Calculated properties

| Compound | Symmetry | System | Theory | Result |
|---|---|---|---|---|
| NiNb2S4Se2 | C2/m | +1.2% shear strain between [001] and [010] | DFT (LDA) | theoretical energy band gap 0.00 eV |
| LaInHgTe3 | Cmcm | - | BEEF-vdW | directional harmonic mean hole mass ⟨1/mh*⟩⁻¹ 0.355 m₀ |
| Pd3Co2 | Cmmm | spins parallel | DFT-PBEsol | lattice parameter a 3.981 Å; lattice parameter b 12.42 Å; length of lattice vector c 2.657 Å; mass per unit volume 11.05 g/cm³; average nearest-neighbor distance 2.472 Å |
| In2GaBP4 | I-42m | - | PET-OMAD-S (machine-learned potential) | G_Hill 41.96 GPa; modulus of elasticity (Hill average) 107.8 GPa; elastic stiffness c11 117.3 GPa; elastic stiffness c12 64.89 GPa; elastic stiffness c13 63.03 GPa; elastic stiffness c33 132.7 GPa |